DFT results

When interstitial Pd in 2H-MoS2 [P63/mmc] is calculated with HSE06, the closest palladium–sulfur distance, charge state 0 is 2.21 Å.